Computed values

crystal; symmetry; system; theory; remark; result
ordered Hf0.5Zr0.5O2; Cmmm, orthorhombic; Rh replacing Hf, growth conditions chosen to minimise the dopant's formation energy, chemical potentials of -0.32 eV (Rh) and -8.85 eV (Hf) referenced to the elements; r²SCAN with HSE06 band edges; "an unsure finite-size correction; the host itself is unstable; the chemical potentials are unsure; not checked against measurements"; formation energy with Fermi level at valence band top (charge -5) 20.44 eV
aqueous [Ag(C3H2O4)(H2O)2]⁻ + C3H2O4²⁻ ⇌ [Ag(C3H2O4)2]³⁻ + 2 H2O; -; ligand, in any protonation state: malonate; r²SCAN-D4/SMD//B3LYP-D4 with no outer waters; "the same calculation in ωB97M-V/SMD missed its lab check; the method's mean absolute error on like measurements is 10.1 log units"; log10 of the binding constant at 25 °C 4.3
a shorted capacitor of wurtzite Al0.67Sc0.33N (0001) between W(110) electrodes; -; 8 cation planes thick, ordered alloy with zigzag chains of the rarer cation, bcc W strained to fit the film, abrupt single-domain model, with 2/3 N added for each outermost cation at its top interface; RPBE on r²SCAN+rVV10 geometries; "not checked against measurements; an electrode reconstructed"; "difference between the polarities in the two interfaces' mean electron barrier (polarized up minus down) -0.18 eV; energy difference between the polarities (polarized up minus down) -1.44 J/m²"
cubic SrTiO3:Cl (Pm-3m) with Cl_O on 1.23% of O sites, 6.2×10²⁰ cm⁻³; -; non-SOC calculation, ordered array of neutral impurities, host at its undoped r2SCAN lattice constants; LAK on r²SCAN geometries; "not checked against measurements; forms that distort the whole host were lower"; Fermi level above the conduction band edge (undoped host with as many electrons in jellium) 0.109 eV
ZnInGaO4; R3m, rhombohedral; Re replacing In, ordered cell, 1 × 10²⁰ defects per cm³, each with charge +1 and 3 unpaired electrons, no phonon scattering by free carriers; r²SCAN + T-matrix and Boltzmann transport; "this method missed its lab check on dopants that give free carriers; the defect's scattering is probably a little low; leaves out scattering by the defect's spin or reorientation; the real, disordered material conducts heat much less well"; "mean phonon-defect scattering rate (0.5 THz) 0.0096 ns⁻¹; mean phonon-defect scattering rate (1 THz) 0.14 ns⁻¹; mean phonon-defect scattering rate (1.5 THz) 0.69 ns⁻¹; mean phonon-defect scattering rate (2 THz) 2.0 ns⁻¹; mean phonon-defect scattering rate (3 THz) 42 ns⁻¹; mean phonon-defect scattering rate (4 THz) 23 ns⁻¹"
4H-SiC; P63mc, hexagonal; defect pair of S replacing C and a N interstitial defect, 4H polytype, charge 0, spin 1/2, on the hexagonal site of C, about C1 symmetry, nucleus: C with 4 Si at 1.84 to 1.88 Å, 1.84 Å from the atom with the most spin; r²SCAN on HSE06 geometries; "this charge is never the stable one; in a test radical the isotropic part was over 25% off the all-electron value"; "isotropic ¹³C hyperfine coupling a 44.4 MHz; axial ¹³C hyperfine coupling b (A∥ = a + 2b) 2.17 MHz"
bare Cu2O(111); -; "surface Cu atom (bonded to H and O; 0.9 Å below the adsorbate-free surface's top heavy atom) beside reacted SiH2(NEt2)2 (split into C8H21N2Si (on Cu and O) and H (on Cu)), coverage 0.81 per nm²"; r²SCAN ΔSCF on r²SCAN+rVV10 geometries; "its lab check passed, but had no case like this; another termination may be more stable; the surface is metastable, as it has a lower form; includes a rearrangement of the slab; other products may be lower; less sure for a transition metal in a compound"; "core-level Cu 2p3/2 binding-energy shift (relative to the substrate's own line) 0.48 eV; initial-state part of the Cu 2p3/2 shift (relative to the substrate's own line) 0.09 eV; final-state (screening) part of the Cu 2p3/2 shift (relative to the substrate's own line) 0.39 eV"
intermediate in the aqueous cleavage of the Si-O bond of Si(CH3)F2-OSiH3 (a cluster model of a low-k organosilicate) by F⁻; -; "3 further explicit waters, etchant at 1 mol/L, associative path; at this point: adduct"; ωB97M-V/SMD//B3LYP-D4; -; "Si-O Wiberg bond order (bond to the leaving group) 0.69; intrinsic atomic orbital charge on the central Si 1.89 e; intrinsic atomic orbital charge on the leaving O -1.02 e"
hydrogen-terminated germanium (110) with one Ge-H bond per top-layer atom; -; etch step (*Ge)(*GeH)2Ge• + Br2(g) → (*Ge)(*GeH)2GeBr + Br(g) (the dangling bond taking Br from Br2), lateral cell size: 1.36 nm²; r²SCAN+rVV10; -; length of the new Ge-Br bond in the product 2.36 Å
gas-phase dissociation ScEt2(OH)⁺ → ScEt2 + OH⁺; -; -; ωB97M-V//ωB97X-D3(BJ); not checked against measurements; dissociation energy at 0 K 11.35 eV
CoCl2(10-14) with one added CoCl2 unit; -; reaction Co* + 2 Cl* + HBr(g) → CoClBr(g) + HCl(g) at the added Co atom (originally bonded to 4 Cl), in-plane supercell area: 1.49 nm2; rev-vdW-DF2//r²SCAN+rVV10; r2SCAN+rVV10 missed its lab check on which materials etch; overall reaction energy per atom removed 1.13 eV
hydroxylated wurtzite ZnO(0001) (5.6 bridging OH/nm²); -; C atom (bonded to 2 H and C, and to Zn of the surface) of intact adsorbed C2H4, adsorbate coverage of 0.92 per nm²; PBEsol ΔSCF on r²SCAN+rVV10 geometries; "not checked against measurements; the slab has an unscreened polarization field; a bond of the surface opens"; core-level C 1s binding-energy shift (relative to C bonded to 2 H and C in gaseous C2H4) -4.17 eV
H-terminated Si(100)-(2×1) with one H per dimer atom; -; reaction Si-H* + InCp → Si-In* + CpH (ligand exchange on a hydrogen-ended surface), computational cell spanning 1.18 nm^2; r²SCAN+rVV10; -; "zero-point correction to the activation barrier (from the adsorbed state) -0.07 eV; zero-point correction to the transition-state energy (relative to the separated reactants) -0.07 eV; zero-point correction to the adsorption energy before reaction 0.00 eV; zero-point correction to the reaction energy (from the separated reactants to the separated products) 0.06 eV"
wurtzite AlN; -; Ca replacing Al, charge 0, spin 1/2, about Cs symmetry, nucleus: Ca with 5 N at 2.18 to 2.91 Å, part of the defect, 2.22 Å from the atom with the most spin; r²SCAN on HSE06 geometries; -; "quadrupole coupling eQVzz/h of ⁴³Ca -3.75 MHz; net spin on the atom (in its Voronoi cell) 0.046 electrons"
hydroxylated m-HfO2(-111) with terminal and bridging OH coverages of 2.3 and 2.3 nm⁻²; -; "Hf atom (in C9H16HfN2; bonded to 2 N and 6 C, and to 2 O of the surface) of the adsorbed product of the step O-Hf(C5H5)(NMe2)2* + O → O-Hf(C5H5)(NMe2)(NMeCH2)* + OH (earlier: HfCp(NMe2)3 binds at O-H and loses NMe2 as HNMe2), adsorbate coverage of 0.76 per nm²"; HSE06 ΔSCF on r²SCAN+rVV10 geometries; "not checked against measurements; the product may have lower forms; less sure for a transition metal in a compound"; core-level Hf 4f7/2 binding-energy shift (relative to Hf bonded to 3 N and 5 C in gaseous HfCp(NMe2)3) 0.48 eV
α-cristobalite SiO2(101) with 4.9 OCH3 per nm²; -; "surface O atom (bonded to C and Si, and to Al of the adsorbate; 0.9 Å below the adsorbate-free surface's top heavy atom) beside reacted AlMe2Cl (split into CH3AlCl (on O) and C2H6 (with CH3 from the slab, with no bond to the surface)), coverage 0.61 per nm²"; r²SCAN on r²SCAN+rVV10 geometries; other products may be lower; "Bader charge of O (ground state) -1.45 e; Bader charge of O (with the core hole, counting its charge) -0.84 e"
C; Fd-3m; N on C's site next to Sn on C's site, charge 0, spin 1/2, about Cs symmetry, nucleus: C with 4 C at 1.54 to 1.55 Å, 2.52 Å from the atom with the most spin, mean of 2 alike; PBEsol on HSE06 geometries; -; "isotropic ¹³C hyperfine coupling a 11.7 MHz; axial ¹³C hyperfine coupling b (A∥ = a + 2b) 1.13 MHz; net spin on the atom (in its Voronoi cell) 0.009 electrons"
an In dangling bond (backed by two P and one O) with added F near the interface of HfO2 on In-terminated InP(001); -; 1.0 Å into the InP from interface 2, the lower cation-terminated (001) face of InP against HfO2; r2SCAN meta-GGA; "one site in one model; the site was built around H, so may be tight; a lower structure may be missing; the passivant doesn't stay bonded at the defect; the defect moves or rebonds away from this site; its depth differs with its charge; not checked against measurements"; binding energy (positive if bound) relative to interstitial F 7.3 Å into the InP (Fermi level at the VBM of InP) 1.30 eV
reaction Ti(N(CH3)2)2Cl2* → Ti(N(CH3)2)Cl2* + N(CH3)2* on Si-terminated C49-TiSi2(021) (axes a < c < b); -; -; rev-vdW-DF2; this method missed its lab check; "activation barrier from the adsorbed reactant 0.43 eV; energy of the transition state relative to the gas-phase reactant -1.26 eV"
hydroxylated hexagonal La2O3(0001), with 10.0 OH per nm²; -; reacted SiCl4 (split into Cl3Si (on O) and Cl (on La)), coverage 0.83 per nm²; r²SCAN on r²SCAN+rVV10 geometries; "one of several forms of this termination; the surface is metastable, as it has a lower form; other products may be lower"; shift of the vacuum level by the adsorbate (relative to the adsorbate-free surface) 1.56 eV
H_i in the interface region of HfO2 on Ga-terminated GaAs(001); -; 0.7 Å into the amorphous HfO2 from interface 2, the lower cation-terminated (001) face of GaAs against HfO2, bonded to 1 O at charge +1, bonded to 1 O at charge -1; TASK; "one site in one model; one charge is only metastable; the H stays a proton, with its electrons on the stack's own atoms; the same calculation in HSE06 missed its lab check"; transition level above valence band of GaAs (+1/0) 1.97 eV
GaSb; F-43m, cubic; tensile axis ∥ [211], all other σ_ij = 0; r2SCAN meta-GGA; -; "strain energy (at 15% tensile strain) 143.2 meV/atom; strain energy (at 17.5% tensile strain) 184.3 meV/atom; strain energy (at 19.1% tensile strain) 211.3 meV/atom; strain energy (at 20% tensile strain) 226.2 meV/atom; strain energy (at 21.2% tensile strain) 246.9 meV/atom; strain energy (at 22.5% tensile strain) 266.7 meV/atom"
pre-reactive complex of the abstraction ScBr3 + SiCl3 → ScBr2 + SiBrCl3 in the gas phase; -; doublet spin state; PW6B95-D3(BJ)//ωB97X-D3(BJ); not checked against measurements; enthalpy at 298 K relative to the separated reactants -73.3 kJ/mol
gas-phase silylation Co(Me-amd)2 + Si2H6 → Co(Me-amd)(SiH3) + SiH3N(C(CH3)(NCH3))(CH3); -; Me-amd: N,N'-dimethylacetamidinate; ωB97X-D3(BJ); -; "Co-N distance (reacting bond in the first reactant) 2.03 Å; Co-N Mayer bond order (reacting bond in the first reactant) 1.08; Hirshfeld charge on the Co in the first reactant 0.37 e; Si-Si distance (reacting bond in the second reactant) 2.33 Å; Si-Si Mayer bond order (reacting bond in the second reactant) 0.95; Hirshfeld charge on the Si at the reaction site in the second reactant 0.2 e"
W; Pm-3n, cubic; Ga diffusion by exchange with a vacancy, substitutional on the W site, paired with V_W; PBEsol on r²SCAN geometries; the same calculation in r2SCAN missed its lab check on differences between solutes; "activation energy of diffusion with equilibrium vacancies 6.35 eV; activation energy of diffusion at a fixed vacancy concentration 2.60 eV"
gaseous MnCp(CO)2(NH3)⁺; -; doublet, cation of: amminedicarbonyl(cyclopentadienyl)manganese; ωB97M-V//ωB97X-D3(BJ); -; electronic energy of the sextet relative to the doublet 0.47 eV
the gas-phase dissociative ionization e⁻ + Nb(vinyl)F4 → NbF4 + C2H3⁺ + 2 e⁻; -; -; CCSD(T)//ωB97X-D3(BJ); not checked against measurements; thermochemical threshold energy at 0 K 11.39 eV
Au/InAs(110) (single adatom, bare surface); -; -; r²SCAN+rVV10; "this method missed its lab check on metal adatoms; one such structure, met by chance"; adsorption energy from the free atom, once it has entered or rearranged the surface -2.588 eV
CH3OH adsorbed on Rh(100); -; -; r²SCAN+rVV10//rev-vdW-DF2; the same calculation in rev-vdW-DF2 missed its lab check on binding energies; "harmonic free energy of adsorption at 10 Pa (200 °C) 0.33 eV; harmonic free energy of adsorption at 10 Pa (300 °C) 0.55 eV; harmonic free energy of adsorption at 10 Pa (400 °C) 0.77 eV"
cubic BAs; F-43m, cubic; Zn replacing B, most favourable atomic arrangement for each defect charge; HSE06 hybrid DFT; not checked against measurements; "relaxation volume (charge 0) 14.6 Å³; slope of the formation energy with tensile biaxial strain in the (001) plane (charge 0) -203 meV/%; slope of the formation energy with tensile strain under uniaxial stress along [110] (charge 0, minimum over orientations) -127 meV/%; slope of the formation energy with tensile strain under uniaxial stress along [110] (charge 0, maximum over orientations) -72 meV/%"
pristine In0.5Ga0.5As(110); -; etch step Cl2(g) → Cl (on 1 As) + Cl (on 1 Ga) (Cl2 breaking its Cl-Cl bond), lateral cell size: 1.46 nm²; r²SCAN+rVV10; the alloy is an ordered stand-in; "zero-point correction to the activation barrier (from the start of the path) 0.00 eV; zero-point correction to the transition-state energy (relative to the separated reactants) 0.01 eV; zero-point correction to the reaction energy (from the separated reactants to the product) 0.02 eV"
amorphous phase of In-Ga-Zn-O with 2:1:1 cation stoichiometry; -; "In atom (with a share of the trapped electrons; neighbours O at 2.13, 2.16, 2.24 and 2.28 Å; nearest metal Zn at 2.85 Å; 1.81 Å from the defect) at an O vacancy (charge 0; the missing O was bonded to 3 In and 1 Zn; nearest metals In at 1.8 Å, Zn at 2.1 Å, In at 2.3 Å, In at 2.3 Å and Ga at 3.3 Å)"; r2SCAN meta-GGA; "not checked against measurements; a learned potential made the glass; with the core hole its sign may differ"; "initial-state In 1s binding-energy shift (relative to its element's mean in the defect-free film) 0.29 eV; initial-state In 1s binding-energy shift (relative to the same atom without the defect) 0.92 eV"